Calculations on MoVTe4 (P-6m2) with DFT-PBE yield a magnetic moment of 0.16 μB per atom.
Calculations on Ge2 Ti1 V1 (Pmm2, no. 25) with DFT-PBE yield a volume per atom of 15.4 Å^3/atom.
Calculations on Co1 F4 Na1 (Cmmm, no. 65) (-0.5% equibiaxial strain in (001)) with DFT-PBE yield a max. atomic spin moment m$_s$ of 3.195 Bohr magnetons.
Calculations on Bi1 Ca1 Li1 (F$\bar{4}$3m, no. 216) with MACE-MPA-0 (machine-learned potential) yield a volume per atom of 31.0 Å^3/atom.
With DFT-PBEsol, we obtain for Mg3SeTe2 (P-6m2) a volume per atom of 24.3 Å^3/atom.
Calculations on Ge2 S2 Sb2 Te3 (Cm, no. 8) (at 4 GPa) with PBE0@PBE (remark: doubtful: the step to a band edge, which was taken from another method's bands, may not hold here) yield a calculated direct band gap of 1.068 eV.
Calculations on Al2 Cu1 Ni1 (P4/mmm, no. 123) (+2.4% equibiaxial strain in (001)) with PW91 yield a lowest zone-center optical phonon frequency (negative if imaginary) of 140.4 1/cm.
Calculations on AgScF4 (R-3m) with DFT-PBE yield an electron effective mass m* of 0.66 mₑ.
With DFT-PBEsol, we obtain for chalcopyrite copper gallium diselenide (I$\bar{4}$2d, no. 122) (-0.5% strain applied along the [110] axis) a mean strain normal to the load axis of 0.151 %.
With r²SCAN+D3(BJ)-ATM, we obtain for Ba1 Ca1 Nb2 O6 (P4/mmm, no. 123) ([001]–[110] shear strain: +5.4%) a N(E) within ~0.2 eV of E$_F$ of 0.243 states/eV per atom, an E(ε) − E(0) of 7.564 meV per atom and a σ$_{shear}$ of 3.429 GPa.
With DFT-PBEsol, we obtain for ordered ZnSe$_{0.5}$Te$_{0.5}$ (R3m, no. 160) (under biaxial strain of +2.4% in the (0001) plane, other dimensions fixed) (remark: doubtful) a ⟨σ$_∥$⟩ (tension positive) of 2.882 GPa.
Calculations on Ag3Zn3Ge2 (Pmm2) (+2.4% biaxial strain in the (001) plane) with DFT-r2SCAN yield a N(E) within ~0.2 eV of E$_F$ of 0.330 states/eV per atom, an E(ε) − E(0) of 3.718 meV per atom and a ⟨σ$_∥$⟩ (tension positive) of 1.230 GPa.